Computed values

With r2SCAN, we obtain for trigonal Al2BP4Sc (P3m1) a hole mass (harmonic mean over directions) of 0.491 m_e.
With PBE, we obtain for tetragonal BrFRb2 (P4/mbm) (+1% axial strain along [100] at fixed cross-section) (remark: doubtful) a hole mass (harmonic mean over directions) of 1.130 m_e.
Calculations on Mg2Sb3AsO12 (Cmm2) with PBEsol yield a hole mass (harmonic mean over directions) of 1.713 m_e, a shear modulus (Hill average) of 101.0 GPa, a Young's modulus (Hill average) of 254.5 GPa, a Poisson's ratio (Hill average) of 0.261 and a longitudinal speed of sound in a polycrystal of 7.345 km/s.
With PBE, we obtain for orthorhombic Cs2I6PbSn (Pmc21) (+1.5% equibiaxial strain in (001)) (remark: doubtful) a hole mass (harmonic mean over directions) of 1.148 m_e.